ordered In0.875Ga0.125Te0.375Se0.625 (P3m1), neutral In vacancy (site 1 of 7), 48-site supercell
functional: DFT-LDA
remark: doubtful
total spin moment m_s of the cell: 0.330 Bohr magnetons
maximum atom-resolved spin moment: 0.049 Bohr magnetons

Sr3As2 (C2/m), Ge-for-As substitution, 1/14 substitution
functional: r2SCAN meta-GGA
total spin moment m_s of the cell: 1 Bohr magnetons
maximum atom-resolved spin moment: 0.447 Bohr magnetons

BaSnO3 (R-3), neutral Ba vacancy, 40-site supercell
functional: OFR2
total spin moment m_s of the cell: 2 Bohr magnetons
maximum atom-resolved spin moment: 0.264 Bohr magnetons

CuBS2 (I-42d), Se substituting for B, 1 in 10
functional: DFT (PBEsol)
total spin moment m_s of the cell: 0.999 Bohr magnetons
maximum atom-resolved spin moment: 0.185 Bohr magnetons